Calculated properties

[an optimally tuned hybrid (PBE-based, with a spin-orbit correction)] SrBi2O6 [P63/mcm]: min. direct gap minus E_g (optimally tuned hybrid DFT) = 0.27 eV
[an optimally tuned hybrid (PBE-based)] LiBeBO3 [Cc]: min. direct gap minus E_g (optimally tuned hybrid DFT) = 0.00 eV, tuned amount of Fock exchange in the short range = 36.2 %, ⟨r²⟩ − ⟨r⟩² of the Wannier function used for tuning = 0.88 Å²
[an optimally tuned hybrid (PBE-based)] α-beryllia: min. direct gap minus E_g (optimally tuned hybrid DFT) = 0.00 eV, tuned amount of Fock exchange in the short range = 36.6 %, ⟨r²⟩ − ⟨r⟩² of the Wannier function used for tuning = 0.82 Å²
[an optimally tuned hybrid (PBE-based)] Li3NaO4Ti [Fmm2]: min. direct gap minus E_g (optimally tuned hybrid DFT) = 0.36 eV, tuned amount of Fock exchange in the short range = 28.4 %, ⟨r²⟩ − ⟨r⟩² of the Wannier function used for tuning = 1.02 Å²
[an optimally tuned hybrid (PBE-based, with a spin-orbit correction)] Ba3O8Ta2 [R-3m]: min. direct gap minus E_g (optimally tuned hybrid DFT) = 0.05 eV
[an optimally tuned hybrid (PBE-based, with a spin-orbit correction)] antifluorite potassium hexachloropalladate: min. direct gap minus E_g (optimally tuned hybrid DFT) = 0.05 eV
[an optimally tuned hybrid (PBE-based, with a spin-orbit correction)] Al2HfS4 [P-3m1]: min. direct gap minus E_g (optimally tuned hybrid DFT) = 0.68 eV
[an optimally tuned hybrid (PBE-based, with a spin-orbit correction)] Br2CsRb [Fm-3m]: min. direct gap minus E_g (optimally tuned hybrid DFT) = 0.00 eV